{"formula": "LiTaO3", "sg": "P4/mbm", "xc": "PBEsol", "density [g/cm³]": 6.924, "mean distance to the nearest neighbour [Å]": 2.051, "lattice constant a [Å]": 5.373, "lattice constant c [Å]": 3.919, "shortest distance from Ta to another atom [Å]": 1.959, "expt.": "LiTaO3 (3m, R3c): density = 7.45 g/cm³ (single crystal)"}
{"formula": "MnGe2", "sg": "I4/mcm", "xc": "PBE", "density [g/cm³]": 7.488, "mean distance to the nearest neighbour [Å]": 2.549, "lattice constant a [Å]": 5.952, "lattice constant c [Å]": 5.012, "mean distance from the Ge site to its 15 nearest neighbours [Å]": 2.936}
{"formula": "spinel Ni₂GeO₄", "case": "(001) in-plane biaxial strain of +0.8%", "xc": "PBEsol", "density [g/cm³]": 6.075, "mean distance to the nearest neighbour [Å]": 1.867, "shortest distance from Ge to its first shell of neighbours [Å]": 1.801, "longest distance from Ge to its first shell of neighbours [Å]": 1.801, "strain normal to the (001) plane [%]": -0.834}
{"formula": "MnIrGa₂", "sg": "P4/mmm", "xc": "PBEsol", "density [g/cm³]": 12.01, "mean distance to the nearest neighbour [Å]": 2.593, "lattice constant a [Å]": 2.875, "lattice constant c [Å]": 6.468, "mean distance from the Ir site to its 8 nearest neighbours [Å]": 2.607}